DFT results

Crystal, Case, Functional, Remark, Result
the reaction Mo((CH3)3CN)2(N(CH3)2)2* → Mo((CH3)3CN)(N(CH3)2)2* + (CH3)3CN* on Mo(110) precovered with 9.1 O per nm², 1.75 nm² cell, RPBE//rev-vdW-DF2, -, activation barrier for the back reaction starting from separately adsorbed products 3.19 eV; TS energy vs. gas-phase reactant 2.17 eV
reaction Ti(cyclo[CCHCHCHCH])* → Ti* + cyclo[CCHCHCHCH]* on Si-terminated C54-TiSi2(111) precovered with 2.2 Ti(Cp) per nm², 1.82 nm² surface supercell, optB88-vdW//rev-vdW-DF2, "the same calculation in rev-vdW-DF2 missed its lab check on clean surfaces' barriers; the program warned about an electronic state; only an estimate, as no saddle converged", activation barrier for the back reaction starting from separately adsorbed products 0.34 eV
reaction C2* → 2 C* on Ru(0001) precovered with 11.8 F per nm², 1.02 nm² surface supercell, rev-vdW-DF2, "this method missed its lab check on clean surfaces' barriers; the barrier may be too high, as the path starts above the reactants' lowest state", "activation barrier for the back reaction starting from separately adsorbed products 1.85 eV; ΔE_a,app (covered − clean), with gas-phase reference states 2.92 eV"
the reaction Si2H6* → SiH3SiH2* + H* on Ir(111) precovered with 3.1 acac per nm², "1.61 nm² cell, acac: acetylacetonate", rev-vdW-DF2, "this method missed its lab check on clean surfaces' barriers; the layer rearranges into a lower form than its reference; the layer rearranges into a higher form than its reference, and a lower one may exist; the layer has a lower arrangement that the search missed; the barrier may be too high, as the path starts above the reactants' lowest state; the search may have missed a lower arrangement of the layer; the saddle is mainly another motion than the bond's breaking", activation barrier for the back reaction starting from separately adsorbed products 2.04 eV
reaction HCl* → Cl* + H* on Al/Ni-terminated NiAl(110) precovered with 8.5 O per nm², 0.94 nm² surface supercell, optB88-vdW//rev-vdW-DF2, "the same calculation in rev-vdW-DF2 missed its lab check on clean surfaces' barriers; the surface itself rearranges; the layer rearranges into a higher form than its reference, and a lower one may exist; the barrier may be too high, as the path starts above the reactants' lowest state", activation barrier for the back reaction starting from separately adsorbed products 1.17 eV
the reaction SiH4* → SiH3* + H* on Si-terminated tetragonal MoSi2(112) precovered with 4.0 N(CH3)2 per nm², 1.24 nm² cell, r2SCAN+rVV10//rev-vdW-DF2, the same calculation in rev-vdW-DF2 missed its lab check on clean surfaces' barriers; an adsorbed state may be short-lived; the saddle has no imaginary mode on a rigid slab, activation barrier for the back reaction starting from separately adsorbed products 1.34 eV
reaction Co(NO)* → Co* + NO* on Co/Si-terminated CoSi(100) precovered with 15.4 Si per nm², 1.17 nm² surface supercell, optB88-vdW//rev-vdW-DF2, "the same calculation in rev-vdW-DF2 missed its lab check on clean surfaces' barriers; the surface itself rearranges; the layer rearranges into a higher form than its reference, and a lower one may exist; the program warned about an electronic state", activation barrier for the back reaction starting from separately adsorbed products 1.83 eV
H₂(ad) → 2 H(ad) on Rh(111) (EtCp precoverage: 2.5 nm⁻²), 1.57 nm² surface supercell, RPBE//rev-vdW-DF2, -, activation barrier for the back reaction starting from separately adsorbed products 0.74 eV; TS energy vs. gas-phase reactant 0.31 eV
reaction CN* → C* + N* on Si-terminated CoSi2(111) precovered with 16.1 Si per nm², 1.12 nm² surface supercell, optB88-vdW//rev-vdW-DF2, "the same calculation in rev-vdW-DF2 missed its lab check on clean surfaces' barriers; the surface itself rearranges; the saddle has no imaginary mode on a rigid slab; the products may have a lower form, or attract", activation barrier for the back reaction starting from separately adsorbed products 0.63 eV
reaction HI* → H* + I* on Al-terminated θ-CuAl2(001) precovered with 10.9 F per nm², 1.46 nm² surface supercell, r2SCAN+rVV10//rev-vdW-DF2, "the same calculation in rev-vdW-DF2 missed its lab check on clean surfaces' barriers; the surface itself rearranges; the layer has a lower arrangement that the search missed; counts from the reactant's rearranged layer; the top may be too high, as its layer is in a higher form than the reactant's; the search may have missed a lower arrangement of the layer; may include a further rebuilding of the surface; only an estimate, as no saddle converged; the top lies below the separated reactants or products", activation barrier for the back reaction starting from separately adsorbed products 2.49 eV